DFT results

Ba2Cs2AsSb (P4mm, No. 99), at 1 GPa | r²SCAN+D4 | volume: 45.9 Å³ per atom
Al2Ga2As3Sb (Cmm2, No. 35), +2% uniaxial strain along [010] | MN15 | volume: 24.2 Å³ per atom
SnIrSe4 (C2/m, No. 12), +0.8% biaxial strain in the (100) plane | r²SCAN+D3(BJ) | volume: 23.4 Å³ per atom
Ni2W (P6/mmm, No. 191) | HISS | volume: 11.8 Å³ per atom
HgRh2Ca2 (Immm, No. 71) | BLYP | volume: 22.7 Å³ per atom
N (C2/c) | r²SCAN+D3(BJ) | volume: 19.6 Å³ per atom
Y2BaS3 (P-3m1, No. 164) | TM | volume: 23.8 Å³ per atom
ZnCuPt2 (Cmmm, No. 65) | LDA | volume: 13.3 Å³ per atom
SrGeTe2 (R-3m) | PET-MAD-S 1.6 (machine-learned potential) | volume: 32.3 Å³ per atom
Bi2Sc3Se (Immm, No. 71) | OFR2 | volume: 24.2 Å³ per atom
MoTaGe2Si2 (Amm2, No. 38) | TM | volume: 14.6 Å³ per atom
InGaAlN3 (P3m1) | LDA | volume: 12.0 Å³ per atom
HgPb3Se2Te2 (R-3m, No. 166) | GGA-PBEsol | volume: 29.2 Å³ per atom
Au2Al (C2/m) | PET-MAD-S 1.6 (machine-learned potential) | volume: 17.2 Å³ per atom
AgCuCa10 (I4/mmm, No. 139), -1.2% biaxial strain in the (110) plane | HSE | volume: 36.6 Å³ per atom
SnSi3 (P-6m2, No. 187) | GFN1-xTB (tight binding) | volume: 24.3 Å³ per atom